Computed values

Aluminum-site tin (SnAl) (6-fold site) in Al₂CaSiO₆ (Cc) (sublattice concentration 1/8) was studied in HSE, where its theoretical largest gap near EF equals 3.617 eV, its theoretical energy gap between occupied and unoccupied states equals 1.087 eV, its net spin magnetization integrated over the cell equals 1 μB and its largest on-site spin moment equals 0.225 μB. Tin-site lead (PbSn) in SnAu₂Ba (P6₃/mmc) (sublattice concentration 1/8) was studied in r²SCAN, where its substitution energy E_sub equals 0.29 eV. Gallium-site indium (InGa) (13-fold site) in Ga₄Pd₂PtBa (R3̄m) (sublattice concentration 1/16) was studied in r²SCAN, where its DOS within ~0.4 eV of EF equals 0.355 states/eV per atom. MnAlSi (I4mm) was studied in rVV10, where its enthalpy of formation equals -0.36 eV per atom. Tl₅Nb₂S₄Cl₉ (Immm) was studied in HSE, where its theoretical largest gap near EF equals 2.540 eV and its theoretical energy gap between occupied and unoccupied states equals 2.540 eV. A neutral palladium vacancy defect (VPd) (site 2 of 5) in AuPd₁₄Sc (P4/mmm) (relative to the pure elements, supercell of 32 atoms) was studied in GGA-PBEsol, where its E_form equals 1.14 eV. Copper-site zinc (ZnCu) in CuHf₃ (P4/mmm) (sublattice concentration 1/8) was studied in SevenNet-0 (machine-learned potential), where its substitution energy E_sub equals 0.10 eV. Within r²SCAN, a (100) slab of In₂AgSbTe₂ (Cmc2₁) (d_slab = 13.7 Å) is found to have a surface formation energy of 0.23 J m⁻². Within MS-B86bl, silicon-site arsenic (AsSi) in Mn₂WSi (P4/mmm) (sublattice concentration 1/8) (remark: doubtful) is found to have a substitution energy E_sub of 1.13 eV. Within GGA-PBEsol, a (010) slab of ordered In₀.₅Ga₁.₅NAs (Cm) (d_slab = 5.4 Å) is found to have an electron affinity of 4.59 eV. A neutral O vacancy (next to 2 Fe) in BaLa4FeCu4O13 (P4/m) (46-atom cell) was studied in r²SCAN (remark: doubtful), where its net spin magnetization integrated over the cell equals 6.777 μB. The (100) surface of FrTl2Cl3 (I4/mmm) (4.7 Å film) was studied in mBEEF, where its valence band maximum below the vacuum level equals 5.89 eV. Within GGA-PBEsol, a neutral B interstitial in Mg8In (I4/mmm) (27-atom cell) is found to have a DOS within ~0.4 eV of EF of 0.371 states/eV per atom. Pt8Ag (P-31m) was studied in MS1, where its DOS within ~0.2 eV of EF equals 1.400 states/eV per atom. Within r²SCAN, Mn₈Co₂PtFe (Pm) (remark: doubtful) is found to have a bulk modulus of 113 GPa. The (100) surface of GdRuSi (P4/nmm) (10.4 Å film) was studied in GGA-PBEsol, where its surface formation energy equals 1.75 J m⁻². SrCa2Al (P4mm) was studied in r²SCAN+rVV10, where its theoretical Eg equals 0.00 eV. Within GGA-PBEsol, a neutral Cu vacancy in Hf2CuAs4 (P-4m2) (28-atom cell) is found to have a DOS within ~0.4 eV of EF of 0.251 states/eV per atom. A neutral magnesium-on-chlorine antisite (MgCl) (next to 2 Mg and 1 Mn) in a sheet of MnMg₂Cl₆ (27 atoms/cell) was studied in HSE (remark: doubtful), where its valence band maximum below the vacuum level equals 4.39 eV. Within PET-OMAD-S (machine-learned potential), Ti4RuAlN2 (P-6m2) is found to have an atomic volume of 12.4 Å3/atom. Within MVS, Co₂PbF₆ (P3̄1m) is found to have a largest on-site spin moment of 2.784 μB. Within r²SCAN+SOC, the (100) surface of NbSn2 (I4/mmm) (9.1 Å film) (remark: doubtful: it includes the strain energy of another functional's geometry) is found to have a surface formation energy of 1.57 J m⁻². Li4Hf3TiRh4Pb4 (P-43m) was studied in HSE, where its absorption edge at α = 10 μm⁻¹ equals 2.042 eV, its optical reflectance for 589 nm light equals 49.84 %, its real part of the complex refractive index at 589 nm equals 5.692, its absorption index k at 589 nm equals 0.779, its real part of the complex refractive index at 193 nm equals 1.794 and its absorption index k at 193 nm equals 2.559. A (112̄0) slab of CdPb₄S₃Se₂ (R3m) (d_slab = 4.2 Å) was studied in r²SCAN, where its electron affinity equals 2.96 eV.